Simulation summary

We ran PBEsol at r2SCAN's lattice on B on Ga's site next to Mn on Ga's site in wurtzite GaN (space group P63mc) (charge 0, C1 symmetry) and found that its mean B–N distance (defect B to 4 N neighbours) is 1.652 angstrom.